Formula	Space group	Case	Method	Volume [Å³ per atom]
Zn2OS	P3	-	r²SCAN+rVV10	15.4
MnAl2O5	Cc	-	HSE06	8.9
CaIr2O5	Pbam	-	r²SCAN	11.3
RuNb2O6	P321	-	r²SCAN	11.1
Mo5N6	P6_322	-	r²SCAN+rVV10	10.3
Zn3ZrS5	Pmn2_1	spin-paired calculation	r²SCAN+rVV10	20.1
AcInSeS	I-4m2	-	optB86b-vdW	31.0
Fe5GeO8	F-43m	-	r²SCAN	10.5
Sr2MgIn2N4	C2/c	-	r²SCAN	16.4
Ni11S24	P2/m	-	r²SCAN	15.9
MgInSi	Cmcm	-	r²SCAN	21.3
Au2Sb	P2_1/m	-	r²SCAN+rVV10	21.7